First-principles data

We ran HSE06 on Gd substituting for Ti in rhombohedral BaTiO₃ (remark: not checked against measurements) and found that its q_max (stable charge states) is 1 e and its lowest stable net charge is -1 e.